Simulation summary

Within r2SCAN, CsKCeI5Br (Cm) (superlattice period 2 + 2) is found to have an average distance d_avg from Cs to the 12 nearest atoms of 4.181 Å and an average distance d_avg from K to the 12 nearest atoms of 4.171 Å.